Calculated properties

keithconnite (Pd<sub>20</sub>Te<sub>7</sub>), (0001) face
functional: r2SCAN
work function Φ: 4.66 eV

(10-11)-oriented NiAs-type VP surface in No. 194
functional: r2SCAN
work function Φ: 4.09 eV

(170)-oriented MnFeB<sub>3</sub> surface in No. 63
functional: r2SCAN
work function Φ: 4.81 eV

Au2ZnAl2 in Pmmn, (010) surface
functional: r2SCAN
work function Φ: 4.62 eV

(103)-oriented SmCuSb<sub>2</sub> surface in No. 129
functional: PBEsol
work function Φ: 4.15 eV

(11-22)-oriented Ti<sub>6</sub>ON surface in No. 163
functional: r2SCAN
work function Φ: 3.94 eV

(012)-oriented Hg<sub>8</sub>Pb<sub>3</sub> surface in No. 2
functional: r2SCAN
work function Φ: 4.02 eV

(0001)-oriented ScPtAl surface in No. 194
functional: r2SCAN
work function Φ: 2.83 eV

(0001)-oriented Fe<sub>4</sub>Co<sub>8</sub>GaSi<sub>3</sub> surface in No. 166
functional: r2SCAN
work function Φ: 4.54 eV

tetragonal NdAg2Si2 in I4/mmm, (110) facet
functional: r2SCAN
work function Φ: 3.91 eV

(11-20)-oriented Fe<sub>4</sub>Zn surface in No. 166
functional: r2SCAN
work function Φ: 4.68 eV

(210)-oriented In<sub>8</sub>Se surface in No. 139
functional: r2SCAN+rVV10
work function Φ: 4.13 eV

(221)-oriented Ti<sub>2</sub>NbBi surface in No. 131
functional: r2SCAN
work function Φ: 3.76 eV

(112)-oriented UNiAs<sub>2</sub> surface in No. 129
functional: r2SCAN
work function Φ: 4.00 eV

Nb3Al2 in P4/mbm, (101) surface
functional: r2SCAN
work function Φ: 3.88 eV

(010)-oriented MnFe<sub>4</sub>Ga surface in No. 2
functional: r2SCAN
work function Φ: 4.08 eV

Nb4CoSi in P4/mcc, (102) surface, no spin
functional: r2SCAN
work function Φ: 3.81 eV

(121)-oriented orthorhombic LaTiO<sub>3</sub> surface
functional: r2SCAN
work function Φ: 2.86 eV

(0001)-oriented SmMn<sub>6</sub>Sn<sub>6</sub> surface in No. 191
functional: r2SCAN
work function Φ: 4.67 eV

(112)-oriented Mg<sub>6</sub>Au surface in No. 63
functional: r2SCAN
work function Φ: 3.59 eV

(10-13)-oriented TbZrB<sub>4</sub> surface in No. 191
functional: r2SCAN
work function Φ: 3.06 eV

MnFeCo2 in Fm-3m, (210) surface
functional: r2SCAN
work function Φ: 4.12 eV

(116)-oriented Ti<sub>4</sub>WIr<sub>3</sub> surface in No. 139
functional: r2SCAN
work function Φ: 4.25 eV

(11-20)-oriented Cr<sub>2</sub>Se<sub>3</sub> surface in No. 163
functional: r2SCAN
work function Φ: 5.60 eV

(107)-oriented Fe<sub>5</sub>Co<sub>4</sub> surface in No. 139
functional: r2SCAN
work function Φ: 4.63 eV

Mg2Hg in Pnma, (101) surface
functional: PBEsol
work function Φ: 3.75 eV

(112)-oriented BaSr<sub>2</sub>Ag<sub>4</sub> surface in No. 71
functional: r2SCAN
work function Φ: 2.75 eV

LiSrTl4 in Cmcm, (100) surface
functional: r2SCAN
work function Φ: 3.48 eV

(114)-oriented Mn<sub>2</sub>Fe<sub>3</sub>Al<sub>3</sub> surface in No. 71
functional: r2SCAN
work function Φ: 4.54 eV

(11-22)-oriented LiAcBi surface in No. 187
functional: PBEsol
work function Φ: 3.04 eV

Sc6AsS5 in C2/m, (131) surface
functional: r2SCAN
work function Φ: 2.85 eV

(101)-oriented HfAu surface in No. 123
functional: r2SCAN
work function Φ: 4.33 eV